Calculated properties

Formula & Space group & Case & Theory & Remark & Result \\
\hline
Nb3Al8 & C2/m & - & PBEsol & - & DOS near EF (about ±0.4 eV) 0.426 states/eV per atom \\
Sn₂CGe & P4̄m2, #115 & - & PBEsol & - & DOS near EF (about ±0.4 eV) 0.200 states/eV per atom \\
Ta₅Ge₃ & Fmmm, #69 & neutral vacancy on the Ta sublattice (V_Ta) (11-fold site), supercell of 32 atoms & r2SCAN & - & DOS near EF (about ±0.4 eV) 0.325 states/eV per atom \\
TiTaO₄ & Cmmm, #65 & - & PBEsol & - & DOS near EF (about ±0.4 eV) 0.475 states/eV per atom; spin polarization near the Fermi level 34.69 %; maximum local spin moment 0.404 Bohr magnetons \\
Pd₃Au & Fm3̄m, #225 & - & PBE & doubtful & DOS near EF (about ±0.4 eV) 1.036 states/eV per atom \\
Si₃CSn₂ & P3m1, #156 & Co dopant on a Si site (Co_Si) (next to 1 Si and 3 Sn), 1 of 12 replaced & r2SCAN & - & DOS near EF (about ±0.4 eV) 0.252 states/eV per atom \\
BaCuP & P6₃/mmc, #194 & Ge dopant on a P site (Ge_P), 1 of 8 replaced & r2SCAN & - & DOS near EF (about ±0.4 eV) 0.218 states/eV per atom \\
Al₃N₂P & P3m1, #156 & - & LAK & - & DOS near EF (about ±0.4 eV) 0.026 states/eV per atom \\
NbSiC₂ & P6₃mc, #186 & Al dopant on a Si site (Al_Si), 1 of 8 replaced & PBE & - & DOS near EF (about ±0.4 eV) 0.378 states/eV per atom \\
Pt₅Au₃ & I4/mmm, #139 & neutral vacancy on the Au sublattice (V_Au) (next to 4 Au and 8 Pt), supercell of 32 atoms & PBE & doubtful & DOS near EF (about ±0.4 eV) 0.993 states/eV per atom \\
SrZn₂PSb & P3m1, #156 & - & revPBE & - & DOS near EF (about ±0.4 eV) 0.058 states/eV per atom \\
ordered NbW₀.₅Mo₀.₅Se₄ & Pmm2, #25 & neutral vacancy on the Se sublattice (V_Se) (next to 2 Mo and 1 Nb), supercell of 24 atoms & r²SCAN+D3(BJ) & doubtful: the cells may differ in a second way, such as a distortion that only some of them made, so their differences needn't come from the stated change & DOS near EF (about ±0.4 eV) 0.382 states/eV per atom \\